DFT-r2SCAN predicts that TaTi2Ru (P4/mmm) (on the lattice of ZrTi2Ru) has a phonon-induced electrical resistivity parallel to the basal plane at 300 K of 34.63 micro-ohm cm, a phonon resistivity ρ_ph parallel to c at T = 300 K of 62.62 micro-ohm cm, a dimensionless electron–phonon coupling λ_el-ph of 0.745 and an electronic mean free path at T = 300 K of 3.202 nm.

DFT-PBEsol predicts that NbRuN2 (Pmc21) has an average DOS within approximately ±0.2 eV of the Fermi level of 0.415 states/eV per atom, a modulus of rigidity (Hill average) of 102.9 GPa, a VRH Young's modulus of 241.5 GPa, a VRH Poisson's ratio of 0.174, a longitudinal wave speed c_L in a polycrystal of 5.700 km s⁻¹ and a polycrystalline shear wave velocity of 3.580 km s⁻¹.

mTASK gives InGa2AlSb4 (I-4) (+3% axial strain in the [110] direction) a calculated bandgap energy of 0.95 eV.

DFT-HSE06 predicts that Be4Zn2S3Se3 (P3m1) has a calculated bandgap energy of 3.15 eV.

In the lab, ZnTe (cubic, F-43m) shows a band gap of 2.28 eV (300 K, direct). GW (G₀W₀@PBE) gives zinc telluride (P3m1) a calculated bandgap energy of 2.35 eV.

DFT-HSE06 predicts that Ni2SnO4 (Fd-3m) (remark: not the ground state) has a direction-averaged hole mass m_h (harmonic mean) of 1.852 m_0, a modulus of rigidity (Hill average) of 63.05 GPa, a VRH Young's modulus of 169.7 GPa, a C11 of 235.6 GPa, a C12 of 158.0 GPa and a C44 of 87.33 GPa.

DFT-HSE06 predicts that Hf3Mo (Immm) has an average DOS within approximately ±0.2 eV of the Fermi level of 0.657 states/eV per atom, an average v_F of 4.579 10⁵ m/s, a modulus of rigidity (Hill average) of 66.08 GPa, a VRH Young's modulus of 169.0 GPa, a VRH Poisson's ratio of 0.278 and a longitudinal wave speed c_L in a polycrystal of 4.115 km s⁻¹.

PBEsol+D3(BJ) predicts that Sb2SO6 (C2/c) ((010)-plane biaxial strain: -2.25%) has a calculated smallest direct gap of 3.119 eV.